crystal; space group; system; method; result; experimental value
La5LuF18; P1, #1; -; GGA-PBEsol; crystallographic density D_x 6.45 g/cm³; -
MgOsB; P6222; no spin; r²SCAN; "crystallographic density D_x 8.93 g/cm³; crystal binding energy relative to isolated atoms 5.08 eV atom⁻¹; DOS(E_F) 0.54 per eV per atom"; -
FrUTaO6; P21, #4; without spin polarization; r²SCAN; crystallographic density D_x 7.73 g/cm³; -
rhabdophane-type neodymium(III) phosphate; -; -; r²SCAN; "crystallographic density D_x 4.26 g/cm³; energy relative to the most stable decomposition products 34 meV/atom"; NdPO4 (monazite, P21/c): density = 5.43 g/cm³ (natural mineral, calculated from cell)
BaSm2NiO5; Immm, #71; -; r2SCAN+U; "crystallographic density D_x 7.39 g/cm³; energy relative to the most stable decomposition products -5 meV/atom"; -
RuBe2Al; Fm-3m, #225; -; GGA-PBEsol; "crystallographic density D_x 5.65 g/cm³; DOS(E_F) 0.41 per eV per atom"; -
Sc2InC MAX phase; -; -; r2SCAN+rVV10; "crystallographic density D_x 4.89 g/cm³; energy relative to the most stable decomposition products 6 meV/atom; crystal binding energy relative to isolated atoms 5.39 eV atom⁻¹; DOS(E_F) 0.26 per eV per atom"; -
LiRhO2; Fd-3m; -; r²SCAN; "crystallographic density D_x 6.18 g/cm³; energy relative to the most stable decomposition products 8 meV/atom; crystal binding energy relative to isolated atoms 4.59 eV atom⁻¹"; -
La3MgON3; R3m; -; r²SCAN; "crystallographic density D_x 5.96 g/cm³; energy relative to the most stable decomposition products 85 meV/atom; crystal binding energy relative to isolated atoms 5.64 eV atom⁻¹"; -
KPd3Bi4; R-3m, #166; -; r²SCAN; "crystallographic density D_x 9.18 g/cm³; crystal binding energy relative to isolated atoms 3.09 eV atom⁻¹; DOS(E_F) 0.419 per eV per atom"; -
Be2TiN2; P-3m1, #164; -; r2SCAN+rVV10; "crystallographic density D_x 4.13 g/cm³; crystal binding energy relative to isolated atoms 5.74 eV atom⁻¹; DOS(E_F) 0.214 per eV per atom"; -
PtBi2; Fm-3m; -; r2SCAN+rVV10; "crystallographic density D_x 13.07 g/cm³; crystal binding energy relative to isolated atoms 3.94 eV atom⁻¹; DOS(E_F) 0.36 per eV per atom"; PtBi2 (pyrite, Pa-3): density = 13.526 g/cm³ (298 K)